Calculated properties

When hexagonal Ba-Li-Sn compound BaLiSn [P63/mmc] is calculated with DFT-PBEsol, the mass density is 4.722 g/cc, the average nearest-neighbour interatomic distance is 3.197 angstrom, the a-axis length is 5.194 angstrom, the unit-cell edge length c is 7.915 angstrom and the average Li-site bond length (3 nearest neighbors) is 2.999 angstrom.